{"compound": "baddeleyite-type HfO₂", "system": "oxygen-site sulfur (SO), O site, CN = 3 (Hf), d_avg = 2.08 Å, M = 0 μB (q = +2), 1 μB (q = +1)", "method": "hybrid DFT (HSE06)", "remark": "it has rearranged away from the named sites; one charge is never the lowest (negative U); the host also self-traps holes; such barriers missed their lab check, and real ones can be far lower", "hole capture barrier Eb (classical, CCD, initial charge state q = +1) [eV]": 0.01, "non-radiative hole-capture barrier by Marcus theory, starting from charge state +1 [eV]": 0.00}